DFT results

C-site Sc (Sc_C) in 3C-SiC (charge state +1, Sc relaxed off-center, resembling an interstitial–vacancy pair) was studied in r²SCAN + T-matrix (remark: not checked against measurements; the defect's scattering is probably a little low; a charged defect's resonance can depend on the cell's size), where its lowest resonance frequency in phonon scattering from the phase shifts, including broad resonances equals 6.4 THz.
(Mg, Si) co-doped layered hexagonal Al0.67Sc0.33N with 2.08% Mg and 2.08% Si on the cation sites, layers held flat (stress-free, Al30Sc16SiMgN48 SQS supercell, one configuration) was studied in GGA-PBEsol (remark: the same calculation in HSE06 missed its lab check), where its computed band gap (counting any defect levels) equals 1.63 eV.